trigonal ScAlN$_{2}$ (No. 156), +3% biaxial strain in (0001), no Poisson relaxation / PBE / calculated min. direct gap 2.845 eV
orthorhombic KBiZr$_{2}$O$_{6}$ (No. 25), [010] axis strained uniaxially by +2.4% / PBE (remark: doubtful) / hole eff. mass (directional harmonic avg.) 1.918 m₀
rhombohedral PbSnO$_{3}$ (No. 155) / PBE / electron band mass 0.55 m₀
Ti2Cl3I3 (Amm2), +1% uniaxial strain along [100] / PBE+D3(BJ) / magnetic moment 0.0 μ_B/atom